Simulation summary

r2SCAN run on Gd-Co-In compound GdCo2In (space group No. 51) finished: average QTAIM atomic volume of Gd = 18.5 Å³, average QTAIM atomic volume of Co = 14.4 Å³, average QTAIM atomic volume of In = 26.4 Å³
r2SCAN run on UAl3C3 (space group P63/mmc) finished: average imaginary part of the interband relative permittivity (800–2500 nm) = 6.6
r2SCAN run on Ba-Ag-Zn compound Ba2Ag7Zn (space group No. 115) finished: ε_2^inter(3 eV) = 3.6, ε_2^inter(5 eV) = 4.3
r2SCAN run on Sc-Pd-Zn compound ScPd5Zn2 (space group No. 139) finished: compression modulus = 159 GPa